Simulation summary

We ran HSE06 on r2SCAN+rVV10 geometries on zinc-blende-type AlN alloyed with Be and Ti at cation fractions of 25% and 25%, respectively (stress-free, Al$_{24}$Be$_{12}$Ti$_{12}$N$_{48}$ SQS supercell, one configuration) (remark: this method missed its lab check) and found that its computed band-gap energy (counting any defect levels) is 2.74 eV.
When an O atom (bonded to 3 In and 1 Zn; 3.50 Å from the defect) at an O vacancy holding one H (charge +1; as H on metal; the missing O was bonded to 4 In; nearest metals In at 2.1 Å, In at 2.2 Å, In at 2.4 Å, In at 2.8 Å and Zn at 3.7 Å) in amorphous In-Zn oxide (In:Zn = 2:1) is calculated with HSE06 on r2SCAN geometries (remark: such values missed their lab check; a learned potential made the glass; the structure isn't a minimum in HSE06; the sign means little, as η is near 1), the ¹⁷O QCC (C_Q) is 1.86 MHz.
We ran DFT (r2SCAN) on Sb substituting for Si at the (114)[1-10] symmetric tilt grain boundary in C11b MoSi2 (substituting on the most compressed Si site, one solute atom per 0.81 nm²) (remark: not checked against measurements) and found that its E$_{seg}$ vs. substitutional solute in bulk MoSi$_{2}$ (E$_{seg}$ < 0: segregation favored) is 0.36 eV.
When tantalum-doped c-SrTiO$_{3}$ (Pm-3m) (Ta on 6.25% of Ti sites, 1.0×10²¹ Ta atoms per cm³) (periodic dopants in the neutral charge state, lattice vectors of the r2SCAN-relaxed undoped host, spin-orbit effects omitted) is calculated with TASK on r2SCAN geometries (remark: not checked against measurements; forms that distort the whole host were lower), the M$_{rms}$·V$_{cell}$ for dopant scattering of electrons (q = 0.80 Å⁻¹, states 0.09 eV from E$_{c}$) is 2 eV Å³.
When a Ga dangling bond (backed by three N) with added S near the interface of SiO2 on the polar faces of GaN (0.7 Å into the GaN from interface 1, the Ga face, (0001), of GaN against SiO2) is calculated with hybrid DFT (HSE06) (remark: one site in one model; shallow levels aren't counted; a lower structure may be missing; the passivant also bonds to other atoms), the lowest-energy charge state with the Fermi level at the GaN valence band edge is 1 e and the stable charge q at the GaN conduction-band edge Fermi level position is -1 e.
We ran PBE0-D3(BJ)//ωB97X-D3(BJ) on the reactant complex of the gas-phase protolysis Ru(Me-amd)2(CO)2 + (CH3)3CNH2 → Ru((CH3)3CNH)(Me-amd)(CO)2 + HMe-amd (singlet; HMe-amd: N,N'-dimethylacetamidine, Me-amd: N,N'-dimethylacetamidinate) (remark: not checked against measurements) and found that its enthalpy at 298 K with respect to the infinitely separated reactants is -34.1 kJ/mol.
We ran DFT (r2SCAN) on P at the W(001)/TiN(001) coincidence interface (energetically preferred site, 0.80 nm² of interface per solute atom, 8:9 surface cells matched at 45°, mismatch strain of -0.2% and -0.2% taken up by TiN) (remark: an idealized interface, with no sites tried inside the TiN) and found that its closest P-W separation at the solute atom is 2.49 Å, its closest P-Ti separation at the solute atom is 2.62 Å, its closest P-N separation at the solute atom is 3.01 Å, its Bader charge of the phosphorus solute is -1.13 e and its P solute Voronoi volume is 15.9 Å³.
We ran r2SCAN+rVV10 on rescaled rev-vdW-DF2 geometries on Ag in place of one Ti atom 0.2 Å below the TiN(100) surface (Ag relaxes off the site) (remark: the same calculation in rev-vdW-DF2 missed its lab check on pure metals) and found that its substitution energy of Ag for Ti relative to bulk Ag and bulk Ti is 4.65 eV and its energy of segregation from the corresponding site 4.2 Å deep to this site (negative if favorable) is -2.15 eV.